Formula & Symmetry & System & Functional & Remark & Result \\
\hline
(10-10) surface of AlN with one NH2 group bonded to each outermost aluminum and one hydrogen atom to each outermost nitrogen & - & band of the symmetric C-H stretch of CH3 bonded to C (3 modes per cell) at the reacting site after the step N-H* + Hf(NEtMe)4 → N-Hf(NEtMe)3* + HNEtMe, 0.9 nm² cell & PBEsol & not checked against measurements; the product may have lower forms; rough, from few k-points & absolute IR intensity A per cell (E ∥ surface, both directions summed) 110 km/mol \\
aqueous half-reaction [MoO2(OH)(H2O)3]⁺ + e⁻ ⇌ [MoO(OH)3(H2O)] + H2O & - & - & PBE0-D3(BJ)/SMD//B3LYP-D4 with no outer waters and a literature proton hydration energy & the same calculation in ωB97M-V/SMD missed its lab check; the method's mean absolute error on like measurements is 0.38 V & E⁰ vs. standard hydrogen electrode 0.40 V \\
free-standing hexagonal BN monolayer with one B atom replaced by In & - & - & rev-vdW-DF2 & depends on the cell's size; not checked against measurements & neutral defect formation energy (solid indium and α-boron references) 6.63 eV \\
a-InGaZnO (In:Ga:Zn = 2:2:1) & - & O atom (bonded to 3 In and 1 Ga; 2.67 Å from the defect) at interstitial H (charge -1; as H on metal; nearest metals In at 1.8 Å, In at 2.1 Å, Ga at 3.3 Å, Zn at 3.4 Å and In at 3.6 Å) & r2SCAN & such values missed their lab check; a learned potential made the glass; usually not the lowest form at this charge; the sign means little, as η is near 1 & C_Q (e²qQ/h) of ¹⁷O -2.05 MHz; η_Q 0.99 \\
Al7BN8 & Cm & Mg atom occupying a B lattice site, an ordered alloy & r2SCAN with HSE06 band edges & a further charge may be stable; this method missed its lab check & most positive stable charge state 0.00 e; lowest charge state that is stable -1 e \\
β-MoSi2 & P6222 & interstitial Zn & r2SCAN & may be far off, from a poor partition & Bader charge of the Zn atom in charge state +2 -1.34 e; Bader charge of the Zn atom in charge state 0 -1.25 e \\
Cl-covered Si(001)-2×1 with rebonded SB steps & - & reaction H2(g) + Cl* → H* + HCl(g) (exchange with a surface group; the two bonds swap partners) at a surface Si atom that is rebonded to a step, 4.73 nm² cell & r2SCAN+rVV10 & not checked against measurements & adsorption energy before reaction (negative if bound) -0.09 eV; energy change on going from the separated reactants to the separated products 0.77 eV; ΔE_rxn from the separated reactants to the adsorbed products, prior to desorption 0.84 eV \\
pristine (100) surface of TiN & - & bis(tert-butylimido)bis(dimethylamido)molybdenum adsorbed on a full inhibitor layer of aniline (bound by aniline → C6H6N* + ½ H2; 4.5 per nm²), less one molecule per cell,, 1.78 nm² cell & transition-state theory on optB88-vdW//r2SCAN+rVV10 & not checked against measurements; with estimated vibrations & decadic logarithm of the molecular desorption rate constant in s⁻¹ at 150 °C 8.9; decadic logarithm of the molecular desorption rate constant in s⁻¹ at 250 °C 11.0; decadic logarithm of the molecular desorption rate constant in s⁻¹ at 350 °C 12.4 \\
CoSi & P213 & V on Si's site & PBEsol & not checked against measurements & formation energy relative to the most stable V site in the extreme Co-rich limit, where a native defect has zero formation energy 0.00 eV; formation energy relative to the most stable V site in the extreme Si-rich limit, where a native defect has zero formation energy 1.16 eV; formation energy relative to the most stable V site, at the midpoint of the chemical potential range 0.00 eV \\
interstitial Cu solute atom in hydrogen-containing amorphous silicon nitride (SiN:H, 20% H) & - & charge +1, Fermi level at mid-gap, mean over cells' lowest sites & r2SCAN+rVV10 on r2SCAN geometries & not checked against measurements; the glass is a bond-switching model; the glass settled further in some cells; the guest binds to a flaw of the glass in some cells & heat of solution relative to bulk Cu 1.45 eV; solution energy with a gas-phase Cu atom as reference -2.68 eV \\
amorphous HfO2 with 6.7 OH/nm² & - & reaction Hf(NMe2)4 → HfC8H24N4(H)* (in which the surface's O-H bond parts, with what it took from the surface in brackets; Hf(NMe2)4 = tetrakis(dimethylamido)hafnium) at a full inhibitor layer of methanesulfonic acid (bound by MeSO3H + OH* → CH3SO3* + H2O; 4.2 per nm²), 1.19 nm² cell & r2SCAN+rVV10 & not checked against measurements; one patch of a glass that a learned potential made; other bonds change too & TS energy relative to separated reactants 0.81 eV; E_TS − E_IS, with the adsorbed state as initial state (IS) 1.75 eV; shift of the transition-state energy by the inhibitor, inhibited less uninhibited surface, each at its best site 3.27 eV \\
wurtzite Al0.67Sc0.33N with In on 16.7% of the cation sites & - & stress-free, one quasi-random Al24Sc16In8N48 cell & LDA & the same calculation in r2SCAN+rVV10 missed its lab check & electromechanical coupling coefficient k_t² 20.3 % \\